Simulation summary

DFT (r2SCAN) gives BaCrF6 [R-3m] (-0.5% biaxial strain in the (0001) plane) (remark: without LO-TO splitting) a maximum zone-center phonon frequency (no LO-TO splitting) of 621 cm^-1. DFT (r2SCAN) gives rhombohedral CsLuSTe [R3m] (on the lattice of CsLaSTe) a calculated minimum direct band gap of 2.388 eV. DD-r2SCANH gives tetragonal AgTlI₂ [I4/mcm] (at 1 GPa) a calculated VBM–CBM gap of 2.57 eV. SOGGA gives rhombohedral MgHg₃SeTe₃ [R3m] an isotropic shear modulus μ (Hill approximation) of 12.51 GPa, a Hill-averaged Young's modulus of 34.23 GPa, an elastic stiffness c11 of 64.98 GPa, an elastic stiffness c12 of 35.64 GPa, an elastic stiffness c13 of 30.03 GPa and an elastic stiffness c33 of 66.87 GPa. DFT-PBEsol gives rhombohedral Li₄CaP₂ [R3̄m] a formation enthalpy of -0.85 eV per atom. vdW-DF3-opt2 predicts that orthorhombic NbMo₂Ir [Ama2] (remark: doubtful: it includes the strain energy of another functional's geometry) has a formation enthalpy of -0.21 eV per atom. AK13 gives orthorhombic CaO₃ [Aea2] (+0.5% biaxial strain in the (001) plane) a mean electronic dielectric constant ε_∞ of 2.734 and a directionally averaged long-wavelength refractive index of 1.654. hybrid DFT (HSE06) gives hexagonal Zr₃Cu₄Si₂ [P6̄2m] (on the lattice of Zr3Cu4Ge2) a calculated VBM–CBM gap of 0.00 eV. DFT (r2SCAN) gives rutile HfO2 [P42/mnm] (+1% biaxial strain in the (001) plane) a lowest Γ-point phonon frequency excluding acoustic modes (imaginary reported as negative) of 100.0 cm^-1, an average lattice thermal conductivity at 300 K of 25.82 W/(m·K), a κ_ph(300 K) perpendicular to the c axis of 21.42 W/(m·K), a c-axis κ_lat at 300 K of 34.62 W/(m·K) and an orientation-averaged phonon thermal conductivity at 300 K for isotopically pure material of 25.98 W/(m·K). As measured, unstrained HfO2 (monoclinic, P21/c) has a thermal conductivity of 1.14 W/(m K). As measured, unstrained HfO2 (phase not stated) has a thermal conductivity of 1.7 W/(m K) (298 K, typical insulator ceramic, specific gravity 9.0) and a thermal conductivity of 1.14 W/(m K) (298 to 698 K). DFT (r2SCAN) predicts that monoclinic Zr₂TaC₂ [C2/c] (on the lattice of Ti2TaC2) has an electron-phonon interaction constant lambda of 0.391 and an electronic mean free path at T = 300 K of 7.378 nm. CHGNet 0.3.0 (machine-learned potential) gives trigonal CaMg₂N₂ [P3̄m1] a volume per atom of 13.5 Å³/atom. r2SCAN+D3(BJ) predicts that monoclinic GaTe [C2/m] (+4.5% uniaxial strain along [010], other dimensions held) has a lowest Γ-point phonon frequency excluding acoustic modes (imaginary reported as negative) of 39.98 cm^-1. DFT (r2SCAN) gives CoCuGa2 [I-4m2] a formation enthalpy of -0.07 eV per atom. r2SCAN+D3(BJ)-ATM predicts that triclinic KSnS₃ [P1̄] has a formation enthalpy of -0.89 eV per atom. DFT (LDA) predicts that trigonal BaMgPd₂Zn₂ [P3̄m1] has a DOS within ~0.2 eV of E_F of 0.419 states/eV per atom. DFT (r2SCAN) predicts that HfZrMoCo [P4mm] has a volume per atom of 17.3 Å³/atom.